DFT results

## orthorhombic Mg2O3Zn (space group Immm, #71)
HSE06+BSE results
n(589 nm) with excitonic effects: 1.962

## trigonal Mn2MoO6 (space group P-31m, #162)
HSE06 results
magnetic moment per atom: 0.89 μ_B/atom